Computed values

Formula  System  Theory  Remark  E_int at R = 0.25 Å [eV]  E_int at R = 0.3 Å [eV]  E_int at R = 0.35 Å [eV]  E_int at R = 0.4 Å [eV]  E_int at R = 0.45 Å [eV]  E_int at R = 0.5 Å [eV]
an isolated pair of neutral H and Ar atoms  lowest electronic state found, relative to the separate atoms  scalar-relativistic r2SCAN  not checked against measurements  313.8  224.7  165.2  123.0  92.13  69.39